First-principles data

Q: What does DD-PBE0 on HSE06 geometries give for C on O's site in monoclinic HfO2 (P21/c) (charge +1, spin 1/2, on the O site with 3 Hf at a mean 2.08 Å, about C1 symmetry, nucleus: Hf with 7 O at 2.05 to 2.24 Å, 3.03 Å from the atom with the most spin) (remark: the isotropic part lacks core polarization)?
A: The isotropic component of the ¹⁷⁷Hf hyperfine tensor is 8.66 MHz and the ¹⁷⁷Hf dipolar HFC A_dip (A∥ = A_iso + 2A_dip) is 0.92 MHz.

Task: estimate the HSE06 result for an O interstitial adjacent to an O interstitial in bixbyite indium oxide (Ia-3) (charge +1, spin 1/2, about C1 symmetry, nucleus: In with 6 O at 2.11 to 2.24 Å, 4.63 Å from the atom with the most spin) (remark: the isotropic part lacks core polarization).
Answer: principal ¹¹⁵In hyperfine coupling constant of smallest magnitude -5.71 MHz, intermediate-magnitude principal value of the ¹¹⁵In hyperfine tensor -6.46 MHz and largest-magnitude principal component of the indium-115 hyperfine interaction -6.49 MHz

Q: What does HSE06-D3(BJ)//r²SCAN+rVV10 give for (2,4-dimethylpentadienyl)(ethylcyclopentadienyl)ruthenium adsorbed on amorphous TiO2 surface bearing 4.1 OH groups per nm² (simulation cell cross-section 1.46 nm²) (remark: not checked against measurements; one patch of a glass that a learned potential made)?
A: The non-dissociative adsorption energy (negative if bound) is -1.70 eV.

Task: estimate the HISS + transition-state theory with r²SCAN prefactors result for interstitial hydrogen in low-density amorphous InGaZnO4 (4.75 g/cm³) (sample average) (remark: a learned potential made the glass; the activation energy is too high, to judge by measurements).
Answer: log₁₀ D_eff (cm² s⁻¹) at 100 °C, accounting for trapping in charge state -1, with the Fermi level at the conduction-band minimum -24.0, log₁₀ D_eff (cm² s⁻¹) at 200 °C, accounting for trapping in charge state -1, with the Fermi level at the conduction-band minimum -19.3, log₁₀ D_eff (cm² s⁻¹) at 300 °C, accounting for trapping in charge state -1, with the Fermi level at the conduction-band minimum -16.2 and log₁₀ D_eff (cm² s⁻¹) at 400 °C, accounting for trapping in charge state -1, with the Fermi level at the conduction-band minimum -14.1